Formula	Space group	Method	Remark	Result
monoclinic Ga5AlN3Sb3	Cm	PBEsol	-	Hill shear modulus 45.42 GPa; VRH-averaged elastic modulus E 116.9 GPa; ν_VRH 0.287; v_L (polycrystal) 5.053 km s⁻¹; polycrystalline transverse sound velocity 2.764 km s⁻¹; Debye temperature Θ_D from the average sound velocity 348.7 K
monoclinic InAl3GaBP6	Cm	MACE-MPA-0 (machine-learned potential)	-	Hill shear modulus 39.78 GPa; VRH-averaged elastic modulus E 103.7 GPa; max. Γ phonon freq. (computed cell) 481.7 cm⁻¹; enthalpy of mixing ΔH_mix from the Cm end members InGa4BP6 and InAl4BP6 3.233 meV atom⁻¹; ν_VRH 0.303; H_V (empirical estimate) 6.007 GPa
orthorhombic La2OSe2	Cmc21	SevenNet-l3i5 (machine-learned potential)	doubtful: it relaxed to a cell whose proportions differ from the given one's by over 8%	Hill shear modulus 24.29 GPa; VRH-averaged elastic modulus E 64.51 GPa; ν_VRH 0.328; v_L (polycrystal) 4.005 km s⁻¹; polycrystalline transverse sound velocity 2.026 km s⁻¹; Debye temperature Θ_D from the average sound velocity 230.2 K
monoclinic Ca6S5	C2/m	PBEsol	-	Hill shear modulus 35.60 GPa; VRH-averaged elastic modulus E 86.94 GPa; ν_VRH 0.221; v_L (polycrystal) 6.302 km s⁻¹; polycrystalline transverse sound velocity 3.771 km s⁻¹; Debye temperature Θ_D from the average sound velocity 429.7 K
CsMnInCl6	P312	PET-OMat-S (machine-learned potential)	-	Hill shear modulus 6.42 GPa; VRH-averaged elastic modulus E 16.91 GPa; elastic stiffness constant C11 31.81 GPa; elastic stiffness constant C12 14.91 GPa; elastic stiffness constant C13 9.44 GPa; elastic stiffness constant C33 17.10 GPa
Cd4HgSeTe4	Cm	PET-MAD-S 1.6 (machine-learned potential)	-	Hill shear modulus 11.74 GPa; VRH-averaged elastic modulus E 32.04 GPa; ν_VRH 0.365; v_L (polycrystal) 3.018 km s⁻¹; polycrystalline transverse sound velocity 1.392 km s⁻¹; Debye temperature Θ_D from the average sound velocity 144.1 K
tetragonal HfPdCuSi2	I-4m2	PET-OMat-S (machine-learned potential)	-	Hill shear modulus 49.55 GPa; VRH-averaged elastic modulus E 134.3 GPa; elastic stiffness constant C11 179.2 GPa; elastic stiffness constant C12 138.7 GPa; elastic stiffness constant C13 132.2 GPa; elastic stiffness constant C33 243.3 GPa
monoclinic Mg3ZnAl	C2/m	PET-OMat-S (machine-learned potential)	-	Hill shear modulus 10.45 GPa; VRH-averaged elastic modulus E 29.06 GPa; ν_VRH 0.390; v_L (polycrystal) 4.632 km s⁻¹; polycrystalline transverse sound velocity 1.967 km s⁻¹; Debye temperature Θ_D from the average sound velocity 242.6 K
Sr2TaNbO6	Fm-3m	SevenNet-l3i5 (machine-learned potential)	-	Hill shear modulus 65.58 GPa; VRH-averaged elastic modulus E 174.3 GPa; elastic stiffness constant C11 332.8 GPa; elastic stiffness constant C12 88.77 GPa; elastic stiffness constant C44 42.12 GPa; max. Γ phonon freq. (computed cell) 705.6 cm⁻¹
rhombohedral NiAgCu2	R-3m	EAM (force field)	-	Hill shear modulus 29.34 GPa; VRH-averaged elastic modulus E 81.11 GPa; elastic stiffness constant C11 158.0 GPa; elastic stiffness constant C12 90.03 GPa; elastic stiffness constant C13 83.81 GPa; elastic stiffness constant C33 207.4 GPa
LaY5Sb3As3	Cm	PET-OMAD-S (machine-learned potential)	-	Hill shear modulus 36.39 GPa; VRH-averaged elastic modulus E 92.06 GPa; max. Γ phonon freq. (computed cell) 190.7 cm⁻¹; enthalpy of mixing ΔH_mix from the C2/m end members LaY5Sb6 and LaY5As6 21.11 meV atom⁻¹; ν_VRH 0.265; v_L (polycrystal) 4.351 km s⁻¹
CdIn4As4Se	R3m	PBEsol	-	Hill shear modulus 23.84 GPa; VRH-averaged elastic modulus E 62.44 GPa; elastic stiffness constant C11 92.17 GPa; elastic stiffness constant C12 38.85 GPa; elastic stiffness constant C13 32.87 GPa; elastic stiffness constant C33 98.40 GPa
trigonal Ti6N2O	P-31m	SevenNet-l3i5 (machine-learned potential)	-	Hill shear modulus 77.37 GPa; VRH-averaged elastic modulus E 201.7 GPa; elastic stiffness constant C11 311.5 GPa; elastic stiffness constant C12 116.8 GPa; elastic stiffness constant C13 108.0 GPa; elastic stiffness constant C33 258.4 GPa
trirutile ZnTa2O6	-	MACE-MPA-0 (machine-learned potential)	-	Hill shear modulus 83.46 GPa; VRH-averaged elastic modulus E 217.1 GPa; elastic stiffness constant C11 234.6 GPa; elastic stiffness constant C12 142.1 GPa; elastic stiffness constant C13 133.8 GPa; elastic stiffness constant C33 375.1 GPa
hexagonal HfV6Sn6	P6/mmm	PET-MAD-S 1.6 (machine-learned potential)	-	Hill shear modulus 75.84 GPa; VRH-averaged elastic modulus E 186.3 GPa; elastic stiffness constant C11 244.6 GPa; elastic stiffness constant C12 88.89 GPa; elastic stiffness constant C13 47.45 GPa; elastic stiffness constant C33 188.8 GPa
La2PdRh	Pm	MACE-MPA-0 (machine-learned potential)	-	Hill shear modulus 17.64 GPa; VRH-averaged elastic modulus E 48.59 GPa; enthalpy of mixing ΔH_mix from the Cmcm end members LaRh and LaPd -9.685 meV atom⁻¹; ν_VRH 0.377; v_L (polycrystal) 3.320 km s⁻¹; polycrystalline transverse sound velocity 1.475 km s⁻¹
monoclinic Y4Au4SiGe3	Cm	PBEsol	-	Hill shear modulus 53.86 GPa; VRH-averaged elastic modulus E 138.1 GPa; max. Γ phonon freq. (computed cell) 309.1 cm⁻¹; enthalpy of mixing ΔH_mix from the P63mc end members YAuSi and YAuGe 1.025 meV atom⁻¹; ν_VRH 0.282; v_L (polycrystal) 4.310 km s⁻¹
Rb3SF	Pm-3m	r²SCAN	-	Hill shear modulus 13.00 GPa; VRH-averaged elastic modulus E 33.07 GPa; elastic stiffness constant C11 56.16 GPa; elastic stiffness constant C12 8.14 GPa; elastic stiffness constant C44 8.40 GPa; ν_VRH 0.272
tetragonal Sc3Mo4	I4/mmm	MACE-MPA-0 (machine-learned potential)	-	Hill shear modulus 54.45 GPa; VRH-averaged elastic modulus E 140.6 GPa; elastic stiffness constant C11 263.0 GPa; elastic stiffness constant C12 40.16 GPa; elastic stiffness constant C13 68.07 GPa; elastic stiffness constant C33 151.9 GPa
Rb2K2AuBr2Cl	P2/m	r²SCAN	-	Hill shear modulus 7.53 GPa; VRH-averaged elastic modulus E 19.31 GPa; enthalpy of mixing ΔH_mix from the P2/m end members Rb4AuBr2Cl and K4AuBr2Cl 5.417 meV atom⁻¹; ν_VRH 0.283; v_L (polycrystal) 2.659 km s⁻¹; polycrystalline transverse sound velocity 1.463 km s⁻¹
cubic Be3Mn4Si3O12Se	P-43n	HSE06	not the ground state	Hill shear modulus 48.33 GPa; VRH-averaged elastic modulus E 128.2 GPa; elastic stiffness constant C11 174.6 GPa; elastic stiffness constant C12 96.74 GPa; elastic stiffness constant C44 55.86 GPa; largest single-site spin moment (m_max) 4.333 μB
trigonal La6AuAg2	P-3m1	PET-OMAD-S (machine-learned potential)	-	Hill shear modulus 5.69 GPa; VRH-averaged elastic modulus E 16.35 GPa; elastic stiffness constant C11 59.32 GPa; elastic stiffness constant C12 44.94 GPa; elastic stiffness constant C13 31.21 GPa; elastic stiffness constant C33 60.89 GPa
rhombohedral Pt3Au2	R-3m	EAM (force field)	-	Hill shear modulus 41.18 GPa; VRH-averaged elastic modulus E 115.0 GPa; elastic stiffness constant C11 237.8 GPa; elastic stiffness constant C12 150.2 GPa; elastic stiffness constant C13 147.7 GPa; elastic stiffness constant C33 309.0 GPa
orthorhombic La2Pd2SiGe3	Amm2	PET-OMat-S (machine-learned potential)	-	Hill shear modulus 35.48 GPa; VRH-averaged elastic modulus E 93.89 GPa; max. Γ phonon freq. (computed cell) 329.5 cm⁻¹; enthalpy of mixing ΔH_mix from the Cmcm end members LaPdGe2 and LaPdSi2 14.08 meV atom⁻¹; ν_VRH 0.323; v_L (polycrystal) 4.327 km s⁻¹
tetragonal LiCu2TaSe4	P-42m	r²SCAN	-	Hill shear modulus 13.13 GPa; VRH-averaged elastic modulus E 32.98 GPa; elastic stiffness constant C11 68.32 GPa; elastic stiffness constant C12 13.30 GPa; elastic stiffness constant C13 4.99 GPa; elastic stiffness constant C33 33.85 GPa
Pd3Cu	P63/mmc	EAM (force field)	-	Hill shear modulus 47.67 GPa; VRH-averaged elastic modulus E 131.1 GPa; elastic stiffness constant C11 256.9 GPa; elastic stiffness constant C12 156.4 GPa; elastic stiffness constant C13 119.8 GPa; elastic stiffness constant C33 266.2 GPa
tetragonal MgCd4O5	I4/m	MACE-MPA-0 (machine-learned potential)	-	Hill shear modulus 48.89 GPa; VRH-averaged elastic modulus E 129.7 GPa; elastic stiffness constant C11 182.3 GPa; elastic stiffness constant C12 93.56 GPa; elastic stiffness constant C13 95.57 GPa; elastic stiffness constant C33 189.8 GPa
rhombohedral Sn5STe4	R-3m	PET-MAD-S 1.6 (machine-learned potential)	-	Hill shear modulus 21.36 GPa; VRH-averaged elastic modulus E 54.47 GPa; elastic stiffness constant C11 67.56 GPa; elastic stiffness constant C12 23.23 GPa; elastic stiffness constant C13 31.19 GPa; elastic stiffness constant C33 56.68 GPa
orthorhombic CdSnAsSb	I212121	PBEsol	-	Hill shear modulus 20.15 GPa; VRH-averaged elastic modulus E 53.00 GPa; ν_VRH 0.315
rhombohedral Cr3W3Pt2	R32	SevenNet-0 (machine-learned potential)	-	Hill shear modulus 51.29 GPa; VRH-averaged elastic modulus E 144.6 GPa; max. Γ phonon freq. (computed cell) 263.9 cm⁻¹; enthalpy of mixing ΔH_mix from the Pm-3n end members Cr3Pt and W3Pt 7.447 meV atom⁻¹; ν_VRH 0.410; v_L (polycrystal) 4.637 km s⁻¹
Y3Cu2Ag	P4/mmm	PET-MAD-S 1.6 (machine-learned potential)	-	Hill shear modulus 30.78 GPa; VRH-averaged elastic modulus E 80.41 GPa; elastic stiffness constant C11 109.1 GPa; elastic stiffness constant C12 48.01 GPa; elastic stiffness constant C13 49.97 GPa; elastic stiffness constant C33 107.9 GPa
rhombohedral In3Bi3Se8	R-3m	PET-OMAD-S (machine-learned potential)	-	Hill shear modulus 10.91 GPa; VRH-averaged elastic modulus E 30.41 GPa; elastic stiffness constant C11 67.02 GPa; elastic stiffness constant C12 43.11 GPa; elastic stiffness constant C13 39.90 GPa; elastic stiffness constant C33 53.44 GPa